Compound  Symmetry  Case  Method  Remark  Result  observed
PdLuLiSi  F-43m  -  r²SCAN  -  energy separation between the two highest valence bands 0.55 eV  -
NaCl-type BiY  -  -  r2SCAN+rVV10  -  ΔE<sub>f</sub> -1.14 eV per atom  formation enthalpy = -44 kcal/mol (NaCl type)
Sn<sub>2</sub>InMg<sub>3</sub>  Cmmm  -  r²SCAN  -  elastic tensor component C<sub>11</sub> 62.2 GPa; elastic tensor component C<sub>12</sub> 48.8 GPa; elastic tensor component C<sub>13</sub> 34.5 GPa; elastic tensor component C<sub>22</sub> 63.6 GPa; elastic tensor component C<sub>23</sub> 33.6 GPa; elastic tensor component C<sub>33</sub> 88.3 GPa  -
IrMg<sub>4</sub>  I4/m  -  r²SCAN  -  ρλ along the worst axis 15.9 ×10⁻¹⁶ Ω m²  -
Pd<sub>8</sub>ScTe<sub>2</sub>  Immm  -  r²SCAN  -  intraband plasma frequency 3.09 eV; Fermi velocity v<sub>F</sub> (rms) 3.20 ×10⁵ m/s; product of electrical resistivity ρ and carrier mean free path λ 19.5 ×10⁻¹⁶ Ω m²; plasma frequency along the direction where it is lowest 2.63 eV; highest plasma frequency ω<sub>p</sub> in any direction 3.70 eV; best-axis ρλ 15.0 ×10⁻¹⁶ Ω m²  -
Zr<sub>5</sub>Ge<sub>2</sub>Te<sub>2</sub>  Cmce  -  r²SCAN  -  average partial charge on zirconium by Bader partitioning 1.24 e; average partial charge on germanium by Bader partitioning -1.68 e; average partial charge on tellurium by Bader partitioning -1.41 e  -
MnCr<sub>3</sub>P<sub>6</sub>O<sub>24</sub>  P1  -  r2SCAN+U  -  elastic tensor component C<sub>44</sub> 50.0 GPa; elastic tensor component C<sub>55</sub> 48.3 GPa; elastic tensor component C<sub>66</sub> 64.9 GPa; elastic tensor component C<sub>14</sub> -1.9 GPa; elastic tensor component C<sub>15</sub> 4.2 GPa; elastic tensor component C<sub>16</sub> -1.4 GPa  -
YRhSb  Pnma  -  r²SCAN  metallic, and in good metals electrons carry most of the heat  bulk/shear modulus ratio 2.63; longitudinal wave velocity 4.70 km/s; transverse sound velocity 2.36 km/s; Debye velocity 2.65 km/s; characteristic Debye temperature Θ 285 K; theoretical minimum κ<sub>L</sub> 0.68 W/mK  -
RhPrSi<sub>2</sub>  Cmcm  -  r²SCAN  -  elastic shear modulus 51.8 GPa; E-modulus 137 GPa; lateral contraction ratio ν 0.32; mass density 6.60 g/cm³; hydrostatic bulk modulus 124 GPa; universal anisotropy index A^U 0.15  -
Fr2PbI2Cl2  I4/mmm  -  r2SCAN+rVV10  -  minimum lead–chlorine bond distance d<sub>min</sub> 2.84 Å; minimum lead–iodine bond distance d<sub>min</sub> 3.21 Å; minimum francium–chlorine bond distance d<sub>min</sub> 3.76 Å  -
Sn<sub>5</sub>Ga<sub>2</sub>In<sub>12</sub>  C2/m  Mössbauer signal from 119Sn nuclei  r²SCAN  -  site-averaged isomer shift δ<sub>IS</sub> (CaSnO<sub>3</sub> or SnO<sub>2</sub> reference) 2.67 mm/s  -
Sn<sub>3</sub>Pt<sub>4</sub>PdLa<sub>2</sub>  P-4m2  -  r²SCAN  -  real part ε<sub>1</sub> of the complex permittivity for 633 nm light -1.4; Im(ε) at 633 nm 14  -